DFT results

With r2SCAN-L, we obtain for ScNbMoGa in P4mm (+0.5% biaxial strain in the (110) plane) a density of states N(E) averaged over approximately EF ± 0.2 eV of 0.714 states/eV per atom, a mean Fermi velocity ⟨vF⟩ of 3.102 10⁵ m/s, a strain energy per atom of 0.875 meV/atom and an avg. in-plane stress (+ = tension) of 0.954 GPa.